Simulation summary

With DFT (r2SCAN), we obtain for orthorhombic intermetallic Mg2Cu2GaAl [Ama2, no. 40] a magnetic moment per atom of 0.00 μB/atom.
With DFT (r2SCAN), we obtain for tetragonal samarium silver germanide SmAg2Ge2 [I4/mmm, no. 139] (remark: 4f moments left out) a magnetic moment per atom of 0.00 μB/atom.
With r2SCAN+rVV10, we obtain for ScO(OH) [Cmc21] a magnetic moment per atom of 0.00 μB/atom.
Calculations on rhombohedral P2 S3 Se3 Zn2 [R-3, no. 148] with r2SCAN+rVV10 yield a magnetic moment per atom of 0.00 μB/atom.
Calculations on tetragonal actinium copper silicide AcCuSi [I4_1md, no. 109] with DFT (r2SCAN) yield a magnetic moment per atom of 0.00 μB/atom.
Calculations on CaNb2CN2 [P-3m1] with DFT-PBE yield a magnetic moment per atom of 0.00 μB/atom.
With r2SCAN+rVV10, we obtain for cubic gallium bromide GaBr [Fm-3m, no. 225] a magnetic moment per atom of 0.00 μB/atom.
With r2SCAN+rVV10, we obtain for orthorhombic intermetallic BaPt [Cmcm, no. 63] a magnetic moment per atom of 0.00 μB/atom.
With DFT (r2SCAN), we obtain for AcAgSi [I41md] a magnetic moment per atom of 0.00 μB/atom.
With r2SCAN+rVV10, we obtain for tetragonal ordered Ga0.5Al0.5Sb [P-4m2, no. 115] a magnetic moment per atom of 0.00 μB/atom.
Calculations on hexagonal lithium yttrium silicide LiYSi [P-62m, no. 189] with r2SCAN+rVV10 yield a magnetic moment per atom of 0.00 μB/atom.
Calculations on CsAcBe4N4 [P4/nbm] with r2SCAN+rVV10 yield a magnetic moment per atom of 0.00 μB/atom.
Calculations on trigonal Mg1 O6 Pb1 Te1 [P312, no. 149] with DFT (r2SCAN) yield a magnetic moment per atom of 0.00 μB/atom.
Calculations on trigonal Br1 I1 Li1 Na1 [P3m1, no. 156] with hybrid DFT (HSE06) yield a magnetic moment per atom of 0.00 μB/atom.
Calculations on orthorhombic strontium cadmium arsenide Sr2CdAs2 [Cmc2_1, no. 36] with DFT (r2SCAN) yield a magnetic moment per atom of 0.00 μB/atom.
With DFT (r2SCAN), we obtain for tetragonal terbium technetium silicide TbTc2Si2 [I4/mmm, no. 139] (remark: 4f moments left out; the magnetic order is undecided) a magnetic moment per atom of 0.10 μB/atom.
Calculations on tetragonal Ba3 Cd1 O20 Pd4 Tb8 [I4, no. 79] with DFT (r2SCAN) (remark: 4f moments left out) yield a magnetic moment per atom of 0.00 μB/atom.
With DFT (r2SCAN), we obtain for tetragonal niobium osmium boride Nb2OsB2 [P4/mnc, no. 128] a magnetic moment per atom of 0.00 μB/atom.
Calculations on orthorhombic intermetallic Er2Ni2Ga [Immm, no. 71] with DFT (r2SCAN) (remark: 4f moments left out) yield a magnetic moment per atom of 0.00 μB/atom.
With r2SCAN+rVV10, we obtain for tetragonal intermetallic HfAu2 [I4/mmm, no. 139] a magnetic moment per atom of 0.06 μB/atom.
With DFT (r2SCAN), we obtain for triclinic Er4Cu(C2O4)2(HPO3)4(OH)·7H2O [P1, no. 1] (remark: 4f moments left out) a magnetic moment per atom of 0.00 μB/atom.
With DFT (r2SCAN), we obtain for tetragonal lanthanum iridium silicide LaIr2Si2 [P4/nmm, no. 129] a magnetic moment per atom of 0.00 μB/atom.
Calculations on Ca2AlTaO6 [P21/c] with DFT (r2SCAN) yield a magnetic moment per atom of 0.00 μB/atom.
With r2SCAN+rVV10, we obtain for rhombohedral lead bismuth sulfide PbBi2S4 [R-3m, no. 166] a magnetic moment per atom of 0.00 μB/atom.